First-principles data

## interfacial Ge dangling bond (Si₂Ge back-bonds) at SiO2 on unstrained Si0.25Ge0.75(001), 1.4 Å into the Si0.25Ge0.75 from interface 1, total charge 0, reaction: Ge• + NH3 → Ge-NH2 + H
RPBE results
remark: one path at one site in one model; the released atom ends up bonded, not free; an end point may not be fully relaxed; the path dips below its start; not checked against measurements
initial-state energy relative to the isolated neutral dangling bond and gas-phase NH3: 0.88 eV